Calculated properties

Compound	Symmetry	Method	Result
Ho₄Os₇Si₆	Im-3m, #229	r²SCAN	enthalpy of formation -0.62 eV atom⁻¹
Co2PdZn2	P4/mmm	r²SCAN	K0 160 GPa